Formula & System & Functional & Remark & Result \\
\hline
bare Pt(111) slab & reaction MoCl5 → MoCl4* + Cl* at a full inhibitor layer of (dimethylamino)trimethylsilane (bound by SiMe3(NMe2) → SiC5H14N* + ½ H2; 1.8 per nm²), in-plane cell area 1.67 nm², pressure of the gas 10 Pa & transition-state theory on optB88-vdW//r2SCAN+rVV10 & not checked against measurements; an unconfirmed saddle; its electronic state is in doubt; the inhibitors move aside, over an unknown barrier; with estimated vibrations & Arrhenius parameter Ea for the rate constant from the adsorbed state at 400 °C 0.26 eV; log10[k(400 °C)/s⁻¹] for the adsorbed precursor state reacting 11.2; base-10 logarithm of the reverse rate coefficient in s⁻¹ at 400 °C 10.5; log10 of the gross forward rate per site in s⁻¹ at 400 °C, not corrected for the reverse reaction 4.1 \\
amorphous SiO2 with 4.1 OH per nm² & reaction O-H* + MoO2Cl2 → O-MoO2Cl* + HCl at a full inhibitor layer of methanesulfonic acid (bound by MeSO3H + OH* → CH3SO3* + H2O; 3.4 per nm²), less one molecule per cell,, 1.45 nm² cell, gas at 10 Pa & transition-state theory on HSE06-D3(BJ)//r2SCAN+rVV10 & not checked against measurements; one patch of a glass that a learned potential made; the slab has a lower form; with estimated vibrations & Arrhenius parameter Ea for the rate constant from the adsorbed state at 400 °C 0.97 eV; log10[k(400 °C)/s⁻¹] for the adsorbed precursor state reacting 4.3; base-10 logarithm of the reverse rate coefficient in s⁻¹ at 400 °C 12.7; log10 of the fraction of impinging molecules that react at 400 °C -7.0 \\
bare TiN(100) & reaction Ru(tmm)(CO)3 → Ru(tmm)(CO)2* + CO* (Ru(tmm)(CO)3 = tricarbonyl(trimethylenemethane)ruthenium) at a full inhibitor layer of benzenethiol (bound by PhSH → C6H5S* + ½ H2; 2.8 per nm²), less one molecule per cell,, 1.78 nm² cell, gas at 10 Pa & transition-state theory on optB88-vdW//r2SCAN+rVV10 & not checked against measurements; a spectator ligand has slipped on or left its metal; an unconfirmed saddle; its electronic state is in doubt; with estimated vibrations & Arrhenius parameter Ea for the rate constant from the adsorbed state at 250 °C 1.46 eV; log10[k(250 °C)/s⁻¹] for the adsorbed precursor state reacting -1.0; log10 of the gross forward rate per site in s⁻¹ at 250 °C, not corrected for the reverse reaction -5.1 \\
amorphous Si3N4 with 4.3 NH2 and 4.3 NH per 100 Å² of surface & reaction [C5H7O2]* + TiCl4 → Cl* + [C5H7O2]TiCl3 at a full inhibitor layer of acetylacetone (enol) (bound by Hacac + NH2* → C5H7O2* + NH3; 3.4 per nm²), in-plane cell area 1.16 nm², pressure of the gas 10 Pa & transition-state theory on ωB97M-V//r2SCAN+rVV10 & not checked against measurements; a higher saddle may lie on the way; its edge-sharing tetrahedra may be unusually reactive; one patch of a glass that a learned potential made; the slab has a lower form; with estimated vibrations & Arrhenius parameter Ea for the rate constant from the adsorbed state at 250 °C 3.34 eV; log10[k(250 °C)/s⁻¹] for the adsorbed precursor state reacting -19.1; base-10 logarithm of the reverse rate coefficient in s⁻¹ at 250 °C -20.9; log10 of the fraction of impinging molecules that react at 250 °C -27.6 \\
a-Al2O3 with an OH site density of 7.2 sites/nm² & reaction O-H* + GaCl3 → O-GaCl2* + HCl at a full inhibitor layer of (dimethylamino)trimethylsilane (bound by SiMe3(NMe2) + H* → SiC3H9* + C2H7N; 2.7 per nm²), in-plane cell area 1.11 nm², pressure of the gas 10 Pa & transition-state theory on ωB97M-V//r2SCAN+rVV10 & not checked against measurements; one patch of a glass that a learned potential made; the slab has a lower form; with estimated vibrations & Arrhenius parameter Ea for the rate constant from the adsorbed state at 250 °C 1.29 eV; log10[k(250 °C)/s⁻¹] for the adsorbed precursor state reacting 0.7; base-10 logarithm of the reverse rate coefficient in s⁻¹ at 250 °C 10.0; log10 of the fraction of impinging molecules that react at 250 °C -3.2 \\
OH-covered wurtzite CoO(0001) (5.7 bridging OH/nm²) as a model for the native oxide on Co & reaction [C5H7O2]* + HfCl4 → Cl* + [C5H7O2]HfCl3* at a full inhibitor layer of acetylacetone (enol) (bound by Hacac + OH* → C5H7O2* + H2O; 2.8 per nm²), in-plane cell area 1.40 nm², pressure of the gas 10 Pa & transition-state theory on HSE06-D3(BJ)//r2SCAN+rVV10 & not checked against measurements; from a constrained structure, not a true saddle; with estimated vibrations & Arrhenius parameter Ea for the rate constant from the adsorbed state at 250 °C 0.63 eV; log10[k(250 °C)/s⁻¹] for the adsorbed precursor state reacting 7.0; log10 of the fraction of impinging molecules that react at 250 °C 0.0 \\
bare Cu(111) slab & reaction Ru(chd)(CO)3 → Ru(chd)(CO)2* + CO* (Ru(chd)(CO)3 = tricarbonyl(1,3-cyclohexadiene)ruthenium), in-plane cell area 0.88 nm², pressure of the gas 10 Pa & transition-state theory on rev-vdW-DF2//r2SCAN+rVV10 & this method missed its lab check on sticking probabilities; a lower, reacted state exists; with estimated vibrations & Arrhenius parameter Ea for the rate constant from the adsorbed state at 250 °C 0.16 eV; log10[k(250 °C)/s⁻¹] for the adsorbed precursor state reacting 11.4; base-10 logarithm of the reverse rate coefficient in s⁻¹ at 250 °C 3.9; log10 of the gross forward rate per site in s⁻¹ at 250 °C, not corrected for the reverse reaction 2.3 \\
monoclinic ZrO2(-111), hydroxylated (4.5 bridging OH per nm²) & reaction C2H3O2* + H2 → AcOH + H* at a full inhibitor layer of acetic acid (bound by AcOH + OH* → C2H3O2* + H2O; 4.5 per nm²), in-plane cell area 1.33 nm², pressure of the gas 10 Pa & transition-state theory on HSE06-D3(BJ)//r2SCAN+rVV10 & r2SCAN+rVV10 missed its lab check on layers' densities and losses; an unconfirmed saddle; with estimated vibrations & Arrhenius parameter Ea for the rate constant from the adsorbed state at 250 °C 1.02 eV; log10[k(250 °C)/s⁻¹] for the adsorbed precursor state reacting 3.1; log10 of the fraction of impinging molecules that react at 250 °C -18.2 \\
a-HfO2 with an OH site density of 6.7 sites/nm² & reaction O-H* + MoO2Cl2 → O-MoO2Cl* + HCl at a full inhibitor layer of butanethiol (bound by BuSH + OH* → C4H9S* + H2O; 3.3 per nm²), less one molecule per cell,, in-plane cell area 1.19 nm², pressure of the gas 10 Pa & transition-state theory on rev-vdW-DF2//r2SCAN+rVV10 & not checked against measurements; one patch of a glass that a learned potential made; with estimated vibrations & Arrhenius parameter Ea for the rate constant from the adsorbed state at 400 °C 0.59 eV; log10[k(400 °C)/s⁻¹] for the adsorbed precursor state reacting 8.8; base-10 logarithm of the reverse rate coefficient in s⁻¹ at 400 °C 10.3; log10 of the fraction of impinging molecules that react at 400 °C -2.1 \\
bare W(110) & reaction SiMe3(OMe) → C4H11OSi* + H* (by C-H scission; SiMe3(OMe) = methoxytrimethylsilane), 1.13 nm² cell, gas at 10 Pa & transition-state theory on rev-vdW-DF2//r2SCAN+rVV10 & this method missed its lab check on sticking probabilities & Arrhenius parameter Ea for the rate constant from the adsorbed state at 250 °C 0.24 eV; log10[k(250 °C)/s⁻¹] for the adsorbed precursor state reacting 10.2; base-10 logarithm of the reverse rate coefficient in s⁻¹ at 250 °C -0.2; log10 of the fraction of impinging molecules that react at 250 °C -0.8 \\
a-Ta2O5 with an OH site density of 4.7 sites/nm² & reaction O-H* + MoO2Cl2 → O-MoO2Cl* + HCl at a full inhibitor layer of acetic acid (bound by AcOH + OH* → C2H3O2* + H2O; 3.9 per nm²), less one molecule per cell,, in-plane cell area 1.27 nm², pressure of the gas 10 Pa & transition-state theory on rev-vdW-DF2//r2SCAN+rVV10 & not checked against measurements; from a constrained structure, not a true saddle; one patch of a glass that a learned potential made; the slab has a lower form; with estimated vibrations & Arrhenius parameter Ea for the rate constant from the adsorbed state at 400 °C 1.28 eV; log10[k(400 °C)/s⁻¹] for the adsorbed precursor state reacting 3.6; log10 of the fraction of impinging molecules that react at 400 °C -4.4 \\
bare Ru(0001) slab & reaction Hf(NMe2)4 → C8H23HfN4* + H* (by C-H scission; Hf(NMe2)4 = tetrakis(dimethylamido)hafnium) at a full inhibitor layer of 3-hexyne (bound by hexyne → C6H9* + ½ H2; 3.2 per nm²), in-plane cell area 1.57 nm², pressure of the gas 10 Pa & transition-state theory on r2SCAN+rVV10 & not checked against measurements; with estimated vibrations & Arrhenius parameter Ea for the rate constant from the adsorbed state at 250 °C 1.70 eV; log10 of the attempt frequency for reaction from the adsorbed state in s⁻¹ at 250 °C 8.6; log10[k(250 °C)/s⁻¹] for the adsorbed precursor state reacting -7.8; log10 of the fraction of impinging molecules that react at 250 °C -19.5 \\
bare Mo(110) slab & reaction AlEt3 → C6H14Al* + H* (by C-H scission; AlEt3 = triethylaluminium) at a full inhibitor layer of butanethiol (bound by BuSH → C4H9S* + ½ H2; 5.9 per nm²), in-plane cell area 1.54 nm², pressure of the gas 10 Pa & transition-state theory on rev-vdW-DF2//r2SCAN+rVV10 & not checked against measurements; a structure isn't fully relaxed; from a constrained structure, not a true saddle; the inhibitors move aside, over an unknown barrier; with estimated vibrations & Arrhenius parameter Ea for the rate constant from the adsorbed state at 250 °C 3.07 eV; log10[k(250 °C)/s⁻¹] for the adsorbed precursor state reacting -18.9; log10 of the fraction of impinging molecules that react at 250 °C -32.8 \\